Sc3Ni in Cmcm by MACE-MPA-0 (machine-learned potential) (remark: without LO-TO splitting) -> top zone-centre optical mode 196 cm^-1
LaHI2 in P63/mmc by rev-vdW-DF2 -> hole effective mass m_h* harmonically averaged over directions 2.217 m0
C22H10Cl4N2 in No. 2, at 4 GPa by r2SCAN+D3(BJ) -> distance from hydrogen to the furthest atom in its first coordination sphere 1.083 Å, relative volume variation -16.43 %
C14H22CuN4 in No. 2, at 0.5 GPa by rVV10 (remark: doubtful: the cell isn't fully relaxed) -> lowest optical phonon frequency at Γ (imaginary shown as negative) 25.43 cm^-1
ScZr5 in No. 8 by GGA-PBEsol -> E_f -0.02 eV per atom
Au2InAsSe4 in I-4 by r²SCAN -> electron effective mass m* 0.25 m0
chalcopyrite AgGaS2, +0.8% biaxial strain in the (110) plane by r²SCAN -> hole effective mass m_h* harmonically averaged over directions 0.530 m0, elastic strain energy 0.830 meV atom⁻¹, mean biaxial stress (tension positive) 0.854 GPa
Ni3Ga in No. 139 by rVV10 (remark: doubtful: it includes the strain energy of another functional's geometry) -> E_f -0.23 eV per atom
Ni7CuN2 in No. 123 by HSE12s -> maximum atom-resolved spin moment 1.499 Bohr magnetons
Pb3Mg3S2Se4 in No. 164 by r²SCAN -> density ρ 6.207 g/cc, average nearest-neighbour interatomic distance 2.848 Å, lattice parameter along the a axis 4.048 Å, unit-cell parameter c 20.26 Å, average of the 6 shortest interatomic distances from the Mg site 2.788 Å
C2H6N10O2 in No. 2, +2% biaxial strain in the (001) plane, other dimensions held by HSE06+D3 -> average nearest-neighbour interatomic distance 1.208 Å, shortest center-to-vertex distance in the O coordination polyhedron 1.304 Å, distance from oxygen to the furthest atom in its first coordination sphere 1.304 Å
La2Au6In in No. 225 by vdW-DF3-opt2 (remark: doubtful) -> electronic density of states near the Fermi level (within about 0.2 eV) 0.540 states/eV per atom
Ti3MoNi4 in No. 166 by GGA-PBEsol -> volume 13.0 Å^3/atom
calcite-type InBO3, +2% uniaxial strain along [1-100] by r²SCAN -> lattice parameter along the a axis 4.916 Å, unit-cell parameter c 15.39 Å, density ρ 5.443 g/cc, average nearest-neighbour interatomic distance 1.538 Å, shortest center-to-vertex distance in the In coordination polyhedron 2.166 Å, distance from indium to the furthest atom in its first coordination sphere 2.194 Å; vs observed: unstrained InBO3 (G0_1 (calcite type), R-3c): a = 4.78, c = 15.49 Å
4H-SiC, +1.5% shear strain between [1-100] and [11-20] by GGA-PBEsol -> electron effective mass m* 0.35 m0; vs observed: unstrained SiC (4H, P63mc): electron mass = 0.36 m_e (conductivity)
Al3In3N3P2As in No. 1, on the lattice of Al3Ga3N3P2As by HSE06 -> calculated bandgap 0.43 eV
Fe5Pt3 in No. 139 by r²SCAN -> volume 13.5 Å^3/atom
RhGa2 in Fm-3m by LDA -> lowest optical phonon frequency at Γ (imaginary shown as negative) 186.0 cm^-1
WMo2S2Te4 in No. 156 by r2SCAN+D3(BJ) -> E_f -0.44 eV per atom
ZrTa2SnSe8 in P2/m, +1% uniaxial strain along [010] by rev-vdW-DF2 -> elastic strain energy 0.612 meV atom⁻¹, applied uniaxial stress (σ > 0 for tension) 0.832 GPa
AgHg2AlS4 in I-42m by M06-SX -> calculated lowest direct bandgap 1.799 eV
K2PdH3Cl in Amm2 by r²SCAN -> volume 19.0 Å^3/atom
Zr2TiPt4Si4 in No. 71, -2.4% uniaxial strain along [010] by r²SCAN -> electronic density of states near the Fermi level (within about 0.4 eV) 0.329 states/eV per atom, elastic strain energy 7.342 meV atom⁻¹, applied uniaxial stress (σ > 0 for tension) -6.100 GPa
Co2Fe5Ni5 in No. 12 by r²SCAN -> average of the 12 shortest interatomic distances from the Fe site 2.515 Å